Computed values

Co2PO4Cl (space group C2/c)
functional: r2SCAN+U
remark: the magnetic order is undecided
net magnetization: 0.00 μ_B/atom

FeMn2AsO6 (space group R3)
functional: r2SCAN+U
net magnetization: 0.50 μ_B/atom

TbAg3Cd3 (space group Fmm2)
functional: r2SCAN
remark: 4f moments left out
net magnetization: 0.00 μ_B/atom

Th3Bi2O7Se2 (space group P-3m1)
functional: r2SCAN
net magnetization: 0.00 μ_B/atom

NaGeAsO5 (space group C2/c)
functional: PBEsol
net magnetization: 0.00 μ_B/atom

Ga2(HPO3)3·H2O (space group P1)
functional: PBE
net magnetization: 0.00 μ_B/atom

V-Pt-Au compound V6PtAu (space group Pm-3)
functional: r2SCAN
net magnetization: 0.00 μ_B/atom

MgB2F8 (space group C2/m)
functional: r2SCAN+rVV10
net magnetization: 0.00 μ_B/atom

strontium aluminum oxide (SrAl2O4) (space group Ama2)
functional: r2SCAN
net magnetization: 0.00 μ_B/atom

Th(TeO3)2 (space group P21/c)
functional: r2SCAN
net magnetization: 0.00 μ_B/atom

Ca2LuRh2 (space group Immm)
functional: PBE
net magnetization: 0.00 μ_B/atom

rubidium copper selenide (RbCuSe2) (space group Cmcm)
functional: r2SCAN
net magnetization: 0.00 μ_B/atom